Q: What does HSE06 hybrid DFT give for ordered Ga<sub>0.5</sub>Al<sub>0.5</sub>P (C2/m)?
A: The lattice constant a is 13.11 Å, the lattice constant b is 3.856 Å, the lattice constant c is 6.678 Å, the density is 3.166 g/cm³, the mean distance to the nearest neighbour is 2.297 Å and the β of the conventional cell is 99.78 °.

Q: What does r2SCAN meta-GGA give for β-NiMn?
A: The lattice constant a is 2.919 Å.
In experiments on it, a = 2.97 Å (β, cubic, powder, precipitate isolated from aged Fe-Ni-Mn martensite, X-ray diffraction).

Task: estimate the rVV10 result for Sb on the Nb site (SbNb) in 2H-NbSe<sub>2</sub> (substituted fraction x = 1/8).
Answer: lattice constant a 3.569 Å, lattice constant c 12.91 Å, mean distance from the doped site to its 6 nearest neighbours 2.814 Å and change in volume per atom 3.043 %

Q: What does r2SCAN meta-GGA give for In on the Al site (InAl) in LaAg<sub>3</sub>Al<sub>2</sub> (P6/mmm) (substituted fraction x = 1/12)?
A: The lattice constant a is 5.754 Å, the lattice constant c is 4.283 Å, the mean distance from the doped site to its 6 nearest neighbours is 2.798 Å and the change in volume per atom is 1.120 %.

Q: What does r2SCAN meta-GGA give for In on the Ti site (InTi) (next to 9 Pd and 5 Ti) in Ti<sub>3</sub>Pd<sub>5</sub> (P4/mmm) (8.33% In substitution)?
A: The lattice constant a is 3.273 Å, the lattice constant c is 11.54 Å, the mean distance from the doped site to its 14 nearest neighbours is 2.975 Å and the change in volume per atom is 0.679 %.

Q: What does DFT (PBEsol) give for La<sub>2</sub>FeCoCGe<sub>2</sub> (Cm)?
A: The lattice constant a is 10.94 Å, the lattice constant b is 4.025 Å, the lattice constant c is 7.117 Å, the density is 7.383 g/cm³, the mean distance to the nearest neighbour is 2.199 Å and the β of the conventional cell is 127.9 °.

Q: What does DFT (PBEsol) give for Cu on the Ni site (CuNi) (16-fold site) in TaNi<sub>5</sub> (F-43m) (substituted fraction x = 1/20)?
A: The lattice constant a is 6.510 Å, the mean distance from the doped site to its 16 nearest neighbours is 2.737 Å and the change in volume per atom is 0.412 %.

Q: What does r2SCAN meta-GGA give for Mg on the Ga site (MgGa) (site 1 of 3) in FeGa (R-3m) (substituted fraction x = 1/13)?
A: The lattice constant a is 12.54 Å, the lattice constant c is 7.702 Å, the mean distance from the doped site to its 12 nearest neighbours is 2.561 Å and the change in volume per atom is 1.191 %.

Q: What does r2SCAN meta-GGA give for Ti on the Sc site (TiSc) in ScNbAs (P4/nmm) (substituted fraction x = 1/8)?
A: The lattice constant a is 3.841 Å, the lattice constant c is 7.416 Å, the mean distance from the doped site to its 5 nearest neighbours is 2.765 Å and the change in volume per atom is -1.213 %.

Task: estimate the r2SCAN meta-GGA result for ordered Cs<sub>1.5</sub>Na<sub>1.5</sub>As (R-3m).
Answer: lattice constant a 6.729 Å and lattice constant c 24.97 Å

Task: estimate the r2SCAN meta-GGA result for Au4In3Sb (Pmm2) (remark: doubtful: the k-mesh, or the interpolation on it, may be too coarse).
Answer: lattice constant a 3.908 Å, lattice constant b 4.136 Å and lattice constant c 10.66 Å

Task: estimate the r2SCAN meta-GGA result for Cd on the Pd site (CdPd) in L12 TiPd<sub>3</sub> (substituted fraction x = 1/24).
Answer: lattice constant a 3.908 Å, mean distance from the doped site to its 12 nearest neighbours 2.810 Å and change in volume per atom 1.156 %

Q: What does DFT (PBEsol) give for Ge6S3SeTe2 (Pm)?
A: The lattice constant a is 6.933 Å, the lattice constant b is 3.923 Å and the lattice constant c is 9.780 Å.

Task: estimate the r2SCAN meta-GGA result for Hg on the In site (HgIn) (site 1 of 2) in CsInBr<sub>3</sub> (I4/mmm) (substituted fraction x = 1/6).
Answer: lattice constant a 8.064 Å, lattice constant c 11.49 Å, mean distance from the doped site to its 6 nearest neighbours 2.963 Å and change in volume per atom -2.392 %

Q: What does r2SCAN meta-GGA give for Hf<sub>3</sub>RhCu<sub>2</sub>Al<sub>3</sub> (P31m)?
A: The lattice constant a is 6.477 Å and the lattice constant c is 4.051 Å.

Task: estimate the r2SCAN meta-GGA result for MoFe<sub>4</sub> (I4/mmm) (remark: doubtful).
Answer: lattice constant a 2.906 Å, lattice constant c 14.66 Å, density 8.569 g/cm³, mean distance to the nearest neighbour 2.499 Å and shortest distance between two atoms 2.478 Å